Compound & Case & Theory & Remark & Bader charge of the attacked Si [e] & Bader charge of the leaving H [e] & Bader charge of the molecule's N [e] & Bader charge of the transferred H [e] \\
\hline
amorphous SiCN:H dielectric whose H atomic fraction is 21% (represented by Si46N32C26H28) & reaction Si-H + NH3 → Si-NH2 + H2 of one molecule with one Si-H bond, at one 1.49 Å bond picked for a low product, with the attacked Si bonded to 1 H, 2 N and 1 C, and the leaving H to 1 Si, at the transition state & r2SCAN+rVV10 & the glass is a bond-switching model & 2.96 & -0.52 & -1.51 & 0.38 \\